Computed values

A (11-20) thin film of Ta₂BP (around 8 Å in thickness, indices relative to the ordered structure's axes) was studied in r2SCAN+SOC, where its density of states within about 0.2 eV of the Fermi energy equals 0.496 states/eV per atom.
Within DFT (LDA), Ge2RhVTe6 (space group R3) is found to have a density of states within about 0.2 eV of the Fermi energy of 0.473 states/eV per atom, a spin polarization P close to the Fermi level of 81.21 % and a max. atomic spin moment m_s of 1.825 μ_B.